Calculated properties

Task: estimate the HSE06 result for a nearest-neighbor Zn_Al–V_Al pair in wurtzite aluminum nitride (charge -1, spin 3/2, about Cs symmetry, nucleus: N with 3 Al at 1.86 to 1.89 Å, 3.49 Å from the atom with the most spin, mean of 2 alike).
Answer: isotropic hyperfine parameter A_iso of ¹⁴N 10.0 MHz, ¹⁴N anisotropic hyperfine constant b (A∥ = a + 2b) 11.6 MHz, ¹⁴N quadrupole coupling constant e²qQ/h 5.10 MHz, quadrupole asymmetry parameter 0.03, net spin within the atom's Voronoi cell 0.764 electrons and local s-channel spin population (PAW-sphere projection) 0.020 electrons